DFT results

We ran rev-vdW-DF2 on SiH₂Cl₂ on NiSi(111), Ni/Si-terminated, precovered with EtCp at 1.9 nm⁻² (slab cell with a surface area of 1.54 nm²) (remark: an adsorbed state may be short-lived) and found that its Cl–Si bond distance in the adsorbate is 2.06 Å and its Si–H bond distance in the adsorbate is 1.48 Å.